Simulation summary

| compound | symmetry | case | functional | mean distance to the nearest neighbour [Å] | shortest distance from Nb to its first shell of neighbours [Å] | longest distance from Nb to its first shell of neighbours [Å] |
|---|---|---|---|---|---|---|
| TiNbCuRuAl$_4$ | No. 115 | uniaxially strained by +3% along [100], zero transverse strain | PBE | 2.748 | 2.743 | 2.917 |